{"formula": "rubidium uranate", "sg": "I4/mmm, no. 139", "case": "element: O, temperature: 1200, vacancies: 2", "xc": "PET-OMat corrected by r2SCAN+U, by classical dynamics", "log10 of O's tracer diffusion coefficient (or its upper limit) at 1200 K with 2% of its sites empty, in dynamics under a potential corrected by DFT [cm²/s]": -7.49, "log ionic conductivity of O (or its upper limit) at 1200 K with 2% of its sites empty [log₁₀ of S/cm]": -2.19, "activation energy of O's diffusion with 2% of its sites empty, in dynamics under a potential corrected by DFT [eV]": 0.81}